Simulation summary

According to PBE+D3(BJ), MgSn$_2$ZnO$_4$ (space group P4/nmm) (pressure: 3 GPa) has a ΔV/V of -6.283 %. According to GGA-PBE, Ba$_2$Pd$_4$PSb$_3$ (space group P4mm) (same cell size and shape as Ba$_2$Pd$_4$PAs$_3$) has a mean nearest-neighbour distance of 2.765 angstrom and a Sb-site bond length averaged over the 5 nearest neighbours of 2.722 angstrom. According to MACE-MPA-0 (machine-learned potential), CuPt-ordered Ga$_2$PAs (space group R3m) (uniaxial [0001] strain of +1.5%) (remark: without LO-TO splitting) has a top zone-centre optical mode of 328 cm^-1. According to GGA-PBE, B2 cobalt aluminide (space group Pm$\bar{3}$m) (under biaxial strain of +1% in the (001) plane) has a density of 6.082 g/cm3, a mean nearest-neighbour distance of 2.479 angstrom, a shortest Co nearest-neighbour distance of 2.479 angstrom, a first-shell Co bond distance (max.) of 2.479 angstrom and a perpendicular strain ε$_⊥$ along the (001) normal of -0.768 %. Measurements on unstrained CoAl (Pm-3m) find a density of 6.04 g/cm³ (given as specific gravity). At the PET-OMat-S (machine-learned potential) level, PtSe (space group P4$_2$/mmc) shows a K$_0$ of 104 GPa. According to revPBE, MgAl$_2$TiO$_6$ (space group R$\bar{3}$) (remark: without LO-TO splitting) has a top zone-centre optical mode of 730 cm^-1. At the r²SCAN level, RuFeTe2Se2 (space group P2/m) (+0.5% biaxial strain in the (100) plane) (remark: doubtful) shows an E$_{strain}$ of 0.667 meV/atom and an average in-plane normal stress (+ tensile, − compressive) of 1.150 GPa. At the GGA-PBE level, TiSiS$_4$ (space group P2) shows a hole effective mass (harmonic mean over directions) of 1.002 m0.